Crystal  Functional  Log10 of the contact resistivity in Ω cm²
B for Ge in the film (site 5, with 2 Ti, 2 Ge and 2 Si as neighbours) at a contact of amorphous Ti0.50(Si,Ge)0.50 on Si0.5Ge0.5, wide sample 9  a tunnelling model on HSE06+SOC  -8.95